1. antipolar Pbca phase of HfO2, on a (101) polar-phase template at 0% epitaxial strain, each phase in its own minimum-energy orientation: PBEsol (remark: not checked against measurements) film energy relative to the polar orthorhombic phase (Pca2_1) film -15.7 meV per formula unit
2. antipolar orthorhombic (Pbca) ZrO2 doped with 3.12 cat.% Sr, charge-compensated by oxygen vacancies on 1.56% of the O sites, in-plane cell vectors of the polar phase's (001) plane scaled by +3% biaxial strain, own orientation of lowest energy, one special quasi-random Zr31SrO63 cell: LDA (remark: not checked against measurements) film energy relative to the polar orthorhombic phase (Pca2_1) film -34.1 meV per formula unit
3. Ca-doped m-ZrO2 (P21/c), 3.12 cat% Ca, with 1.56% compensating O vacancies, in-plane cell vectors of the polar phase's (111) plane scaled by +1% biaxial strain, own orientation of lowest energy, one special quasi-random Zr31CaO63 cell: HSE06 on r2SCAN+rVV10 geometries (remark: not checked against measurements) film energy relative to the polar orthorhombic phase (Pca2_1) film 25.6 meV per formula unit
4. Ce-substituted Pca2₁ HfO2, 6.25% of cation sites, in-plane cell vectors of the polar phase's (111) plane scaled by -2% biaxial strain, own orientation of lowest energy, one special quasi-random Hf30Ce2O64 cell: PBEsol (remark: not checked against measurements) film energy relative to the polar orthorhombic phase (Pca2_1) film -0.4 meV per formula unit
5. Hf0.5Zr0.5O2 in the antipolar Pbca structure with a cation-site Ce doping level of 6.25%, in-plane cell vectors of the polar phase's (001) plane scaled by 0% biaxial strain, own orientation of lowest energy, one special quasi-random Hf15Zr15Ce2O64 cell: HSE06 on r2SCAN+rVV10 geometries (remark: not checked against measurements) film energy relative to the polar orthorhombic phase (Pca2_1) film -4.6 meV per formula unit
6. scandium-doped Hf0.5Zr0.5O2 in the polar Pca2_1 phase, Sc on 6.25% of cation sites with compensating V_O on 1.56% of O sites, in-plane cell vectors of the polar phase's (111) plane scaled by +3% biaxial strain, own orientation of lowest energy, one special quasi-random Hf15Zr15Sc2O63 cell: r2SCAN+rVV10 (remark: not checked against measurements) film energy relative to the polar orthorhombic phase (Pca2_1) film 0.0 meV per formula unit
7. Ce-substituted Pca2₁ ZrO2, 6.25% of cation sites, in-plane cell vectors of the polar phase's (111) plane scaled by -2% biaxial strain, own orientation of lowest energy, one special quasi-random Zr30Ce2O64 cell: r²SCAN (remark: not checked against measurements) film energy relative to the polar orthorhombic phase (Pca2_1) film -0.4 meV per formula unit
8. gadolinium-doped Hf0.5Zr0.5O2 in the polar Pca2_1 phase, Gd on 6.25% of cation sites with compensating V_O on 1.56% of O sites, in-plane cell vectors of the polar phase's (111) plane scaled by +3% biaxial strain, own orientation of lowest energy, one special quasi-random Hf15Zr15Gd2O63 cell: r²SCAN (remark: not checked against measurements) film energy relative to the polar orthorhombic phase (Pca2_1) film 0.0 meV per formula unit
9. Hf0.5Zr0.5O2, polar orthorhombic phase (Pca21), in-plane cell vectors of the polar phase's (001) plane scaled by +2% biaxial strain, own orientation of lowest energy, one special quasi-random Hf16Zr16O64 cell: PBEsol (remark: not checked against measurements) film energy relative to the polar orthorhombic phase (Pca2_1) film -11.0 meV per formula unit
10. calcium-doped HfO2 in the polar Pca2_1 phase, Ca on 3.12% of cation sites with compensating V_O on 1.56% of O sites, in-plane cell vectors of the polar phase's (111) plane scaled by -2% biaxial strain, own orientation of lowest energy, one special quasi-random Hf31CaO63 cell: PBEsol (remark: not checked against measurements) film energy relative to the polar orthorhombic phase (Pca2_1) film 0.0 meV per formula unit
11. antipolar orthorhombic (Pbca) ZrO2 doped with 6.25 cat.% Gd, charge-compensated by oxygen vacancies on 1.56% of the O sites, in-plane cell vectors of the polar phase's (111) plane scaled by 0% biaxial strain, own orientation of lowest energy, one special quasi-random Zr30Gd2O63 cell: PBEsol (remark: not checked against measurements) film energy relative to the polar orthorhombic phase (Pca2_1) film -5.3 meV per formula unit
12. Ge-substituted Hf0.5Zr0.5O2 (monoclinic, P21/c) with a Ge cation fraction of 6.25%, in-plane cell vectors of the polar phase's (001) plane scaled by +1% biaxial strain, own orientation of lowest energy, one special quasi-random Hf15Zr15Ge2O64 cell: PBEsol (remark: not checked against measurements) film energy relative to the polar orthorhombic phase (Pca2_1) film -51.2 meV per formula unit